Calculated properties

[r²SCAN] tetragonal MoLi₂SiN₄ (I4̄, No. 82): heat of formation = -0.88 eV per atom
[HSE] type-I clathrate Sn: calculated smallest direct band-gap energy E_g,dir = 1.31 eV, theoretical density = 4.98 g/cm^3 [experiment: Sn (white tin, I41/amd): density = 7.28 g/cm³ (293 K); Sn (α (gray tin), Fd-3m): band gap = 0.0 eV (zero-gap)]
[Boltzmann transport at a constant relaxation time (r²SCAN's bands fitted to HSE06's, with spin-orbit coupling)] hexagonal TaAs (P6̄m2, No. 187): Seebeck coefficient S at 600 K and zero doping = 12 uV/K, n-type conductivity mass at 600 K and a doping level of 10²⁰ cm⁻³ = 1.01 mₑ, Seebeck coefficient at 600 K and an electron concentration of 10²⁰ cm⁻³ in the constant relaxation time approximation = 6 uV/K, p-type conductivity mass at 600 K and a doping level of 10²⁰ cm⁻³ = 0.24 mₑ, constant-relaxation-time thermoelectric power for 10²⁰ holes/cm³ at 600 K = 19 uV/K, complexity factor (n-type, 10²⁰ carriers/cm³, 600 K) = 3.0
[Boltzmann equation in PET-OMat, on a structure that the potential relaxed and DFT didn't] monoclinic HfAlMn₂SiN₅ (P2₁, No. 4), temperature: 300, grain: 20 (remark: without scattering by spins): lattice contribution to the thermal conductivity along b at 300 K (Boltzmann transport, ML interatomic potential) = 12.13 W/m-K, c-axis κ_lat at 300 K from Boltzmann transport with a machine-learned force field = 11.13 W/m-K, direction-averaged κ_L for 20 nm grains at 300 K from the phonon BTE with an MLIP = 2.35 W/m-K